crystal	space group	system	functional	remark	result	experiment
ScTiH4	R-3m	-	rev-vdW-DF2	-	formation energy -0.60 eV/atom	-
CsCl-type HfPt	-	-	DFT (r2SCAN)	-	computed band gap 0.00 eV	-
cubic Li-Pt-In compound LiPtIn2	Fm-3m, #225	-	r²SCAN+rVV10	-	formation energy -0.59 eV/atom	-
TlPbIn6O12	R-3	-	DFT (r2SCAN)	-	density 7.78 g/cm³; energy above competing phases 106 meV/atom; cohesive energy 4.19 eV/atom; states at Fermi level 0.08 per eV per atom	-
cubic Li-La-Mg compound LiLaMg2	F-43m, #216	-	DFT (PBEsol)	-	logarithmic mean energy of the phonons that couple 11.2 meV; product of λ and the phonons' mean square energy 48 meV²	-
triclinic CAsOF7	P1, #1	-	r²SCAN+rVV10	-	net magnetic moment 0.00 μB/atom	-
hexagonal CoTi3I2 (cobalt titanium iodide)	P63mc, #186	-	DFT (r2SCAN)	-	largest atomic moment 1.14 μB; magnetisation 0.08 T; size of the spin polarisation at Fermi level 34 %; lead of parallel spins over the best other order -113 meV per magnetic atom	-
orthorhombic ZnGaGeN3	C2221, #20	temperature: 300	hybrid DFT (HSE06)	-	lattice thermal conductivity in its best direction at 300 K by the Boltzmann equation in HSE06 79.34 W/(m K); mean lattice thermal conductivity with one isotope of each element at 300 K by the Boltzmann equation in HSE06 81.49 W/(m K); share of the heat-carrying phonons' scattering that is by four-phonon collisions at 300 K by the Boltzmann equation in HSE06 3.0 %; free path beyond which half of the heat is carried at 300 K by the Boltzmann equation in HSE06 361.4 nm; lattice thermal conductivity along a at 300 K by the Boltzmann equation in HSE06 70.10 W/(m K); lattice thermal conductivity along b at 300 K by the Boltzmann equation in HSE06 72.36 W/(m K)	-
monoclinic KHf2Zr4As3Te6	Cm, #8	-	DFT (r2SCAN)	-	spin polarisation of the current, negative for the minority spin 0.00 %; lowest plasma frequency of any direction 0.24 eV; highest plasma frequency of any direction 3.81 eV; resistivity times mean free path 29.7 10⁻¹⁶ Ω m²; resistivity times mean free path, along the best axis 19.8 10⁻¹⁶ Ω m²; root-mean-square Fermi velocity 5.40 10⁵ m/s	-
orthorhombic TmCoH3 (thulium cobalt hydride)	Cmcm, #63	-	DFT (r2SCAN)	-	volume 8.8 Å³/atom	-
hexagonal delafossite CuScO2	-	temperature: 300, mass of: Sc, mass: 88.9	Boltzmann equation in r²SCAN+U, with Sc's mass set to 88.9	-	mean lattice thermal conductivity at 300 K by the Boltzmann equation in r2SCAN+U, with one element's mass changed 24.73 W/(m K); lattice thermal conductivity in its best direction at 300 K by the Boltzmann equation in r2SCAN+U, with one element's mass changed 33.98 W/(m K); lattice thermal conductivity in its worst direction at 300 K by the Boltzmann equation in r2SCAN+U, with one element's mass changed 20.10 W/(m K); ratio of the best direction's lattice thermal conductivity to the worst's at 300 K by the Boltzmann equation in r2SCAN+U, with one element's mass changed 1.69; mean lattice thermal conductivity with one isotope of each element at 300 K by the Boltzmann equation in r2SCAN+U, with one element's mass changed 25.22 W/(m K); mean width of the phonons, as a share of their frequency, at 300 K by the Boltzmann equation in r2SCAN+U, with one element's mass changed 1.80 %	-
tetragonal BaS3 (barium sulfide)	P-421m, #113	element: Ba	r²SCAN, harmonic	-	lowest optical phonon at Γ (negative if imaginary) by r2SCAN 69 cm⁻¹; highest phonon at Γ without the LO shift by r2SCAN 467 cm⁻¹; lowest phonon among the waves that double the cell (negative if imaginary) by r2SCAN 38 cm⁻¹; most imaginary phonon (negative, or 0 if there is none) by r2SCAN 0 cm⁻¹; top of the phonon spectrum by r2SCAN 473 cm⁻¹; mean phonon frequency by r2SCAN 189 cm⁻¹	-
trigonal ThHfGe2C12	P3m1, #156	-	DFT (PBEsol)	-	formation energy 0.93 eV/atom	-
orthorhombic Pa3C (protactinium carbide)	Immm, #71	-	rev-vdW-DF2	-	formation energy -0.17 eV/atom	-
NiAs-type VTe	-	-	r²SCANh	-	formation energy -0.94 eV/atom	-
rhombohedral LiBeSb (lithium beryllium antimonide)	R3m, #160	-	r²SCAN+rVV10	-	shear modulus 54 GPa; Young's modulus 124 GPa	-
cubic La8BiP6S	Fm-3m, #225	-	DFT (PBEsol)	-	formation energy -1.56 eV/atom	-
tetragonal Cu2S (copper sulfide)	P43212, #96	temperature: 300	Boltzmann equation in PET-MAD, on a structure that the potential relaxed and DFT didn't	-	share of the lattice thermal conductivity that is tunnelling between modes at 300 K by the Boltzmann equation in a learned potential 20.17 %; share of the heat-carrying phonons' scattering that is by four-phonon collisions at 300 K by the Boltzmann equation in a learned potential 15.0 %; free path beyond which half of the heat is carried at 300 K by the Boltzmann equation in a learned potential 10.0 nm; lattice thermal conductivity along a at 300 K by the Boltzmann equation in a learned potential 1.21 W/(m K); lattice thermal conductivity along b at 300 K by the Boltzmann equation in a learned potential 1.21 W/(m K); lattice thermal conductivity along c at 300 K by the Boltzmann equation in a learned potential 0.89 W/(m K)	Cu2S (phase not stated): thermal conductivity 0.00418 W/(cm K) (293.2 K)
BeCo2O4	Fd-3m	-	r²SCAN+U+rVV10	-	bulk modulus 251 GPa	-
rhombohedral ScZrNb2N4 (scandium zirconium niobium nitride)	R-3m, #166	-	DFT (PBEsol)	-	formation energy -1.64 eV/atom	-
orthorhombic KAuH3 (potassium gold hydride)	Cmmm, #65	-	r²SCAN+rVV10	-	bulk modulus 20 GPa	-
Bi2O3F	Pn-3m	-	r²SCAN+rVV10	-	density 9.41 g/cm³; energy above competing phases 221 meV/atom; cohesive energy 3.79 eV/atom; states at Fermi level 0.42 per eV per atom	-
Mn7Co	Im-3m	-	r²SCAN, from the optical spectrum	-	plasma energy of the free electrons 4.26 eV	-
orthorhombic NdSbSe	Pnma, #62	-	hybrid DFT (HSE06)	4f levels left out	computed least direct gap 0.86 eV; computed band gap with spin-orbit coupling 0.39 eV	-
monoclinic Cs2Li2HfO4 (cesium lithium hafnium oxide)	C2/m, #12	-	hybrid DFT (HSE06)	-	net magnetic moment 0.00 μB/atom	-
monoclinic Ba7PbMn6O20 (barium lead manganese oxide)	Cm, #8	-	r²SCAN+U	-	formation energy -2.48 eV/atom	-
triclinic ordered Mg0.25Cd0.75Sb0.5As1.5	P1, #1	-	hybrid DFT (HSE06)	-	computed band gap 1.03 eV	-
cubic Sc3O4 (scandium oxide)	I-43m, #217	-	DFT (r2SCAN)	-	net magnetic moment 0.00 μB/atom	-
hexagonal Cs-Ag compound Cs3Ag	P-62m, #189	-	DFT (r2SCAN)	-	density 2.47 g/cm³; energy above competing phases 52 meV/atom; cohesive energy 1.18 eV/atom; states at Fermi level 0.78 per eV per atom	-
AuGa5Te8	P-42m	temperature: 300	Boltzmann equation in r²SCAN+rVV10	-	mean lattice thermal conductivity at 300 K by the Boltzmann equation in r2SCAN 1.40 W/(m K); mean width of the phonons, as a share of their frequency, at 300 K by the Boltzmann equation in r2SCAN 2.15 %; share of the lattice thermal conductivity that is tunnelling between modes at 300 K by the Boltzmann equation in r2SCAN 8.22 %	-
monoclinic Cu2AgP6 (copper silver phosphide)	P21/c, #14	temperature: 300	Boltzmann equation in PET-MAD, on a structure that the potential relaxed and DFT didn't	-	mean lattice thermal conductivity at 300 K by the Boltzmann equation in a learned potential 0.72 W/(m K); lattice thermal conductivity in its best direction at 300 K by the Boltzmann equation in a learned potential 0.87 W/(m K); lattice thermal conductivity in its worst direction at 300 K by the Boltzmann equation in a learned potential 0.57 W/(m K); ratio of the best direction's lattice thermal conductivity to the worst's at 300 K by the Boltzmann equation in a learned potential 1.52; mean lattice thermal conductivity with one isotope of each element at 300 K by the Boltzmann equation in a learned potential 0.72 W/(m K); mean width of the phonons, as a share of their frequency, at 300 K by the Boltzmann equation in a learned potential 4.50 %	-
LuYGeAs	R3m	spin-orbit: if heavy	Ziman's formula (on r²SCAN's electron-phonon coupling, with PBEsol's spin-orbit correction)	-	rise of the phonon-limited resistivity with temperature at 300 K in r2SCAN, with any correction for spin-orbit coupling 0.350 % per K	-